1. a-In–Ga–Zn–O with cation ratio In:Ga:Zn = 1:2:1, O atom (of those within 4 Å) whose 1s level changes most at an O vacancy (charge +2): r2SCAN with a full core hole (remark: such values missed their lab check; a learned potential made the glass; some sites aren't minima in HSE06; some sites include a lasting rearrangement of the glass) centroid of the O K-edge absorption (over 528 to 548 eV, with 1 eV broadening, calibrated to ZnO's measured peak, mean over the 3 sites where it's bonded to 1 In and 2 Ga) 538.39 eV, centroid of the O K-edge absorption (over 528 to 548 eV, with 1 eV broadening, calibrated to ZnO's measured peak, mean over the 4 sites where it's bonded to 1 In, 2 Ga and 1 Zn) 538.41 eV, shift of the onset of the O K-edge absorption (relative to the same atom without the defect, mean over 34 sites) -0.22 eV, shift of the onset of the O K-edge absorption (relative to the same atom without the defect, lowest of 34 sites) -1.73 eV, shift of the onset of the O K-edge absorption (relative to the same atom without the defect, highest of 34 sites) 0.51 eV, scatter (1σ) of the shift of the onset of the O K-edge absorption (over 34 sites) 0.44 eV
2. iridium(111) carrying a quarter monolayer of oxygen in fcc hollows, (2×2), band of the C-C stretch of CH bonded to two C and Pt (mixed with the bend of CH bonded to two C and Pt; the higher in wavenumber of 2 such; one mode per cell) at the reacting site after the step Pt(MeCp)Me3 → C9H15Pt* + H* (Pt(MeCp)Me3 dissociates at a C-H bond of the ring's methyl), 1.0 nm² per periodic cell: GGA-PBEsol (remark: such values missed their lab check in r2SCAN+rVV10; the product may have lower forms) harmonic wavenumber 1462 cm-1
3. ZrO2:(La,Nb) in the polar Pca2₁ phase, on 6.25% and 6.25% of cation sites respectively, (001) layer under equibiaxial strain of 0%, one Zr28La2Nb2O64 special quasi-random cell, domain-wall-free switching with interchange of spacer and polar sublayers: r²SCAN (remark: not checked against measurements) energy of the reversed state relative to the start, with the dopants left in place -3.2 meV per formula unit, spontaneous polarization (half the charge switched along c) 48.8 μC/cm²
4. Ti5Si3 [P63/mcm], randomly placed Si vacancies, 6.2 per 100 lattice sites, or 17% of the Si sites, begun with parallel moments, atoms at rest, averaged over directions, two spin channels in parallel: LDA + Kubo-Greenwood on PBEsol geometries (remark: spin mixing could raise it; may be somewhat high, as the method gives the perfect crystal a resistivity too; the host has few or slow carriers, so it may be off severalfold; relaxed without spin) residual resistivity 140 μΩ cm, residual resistivity per defect concentration 22 μΩ cm per % of sites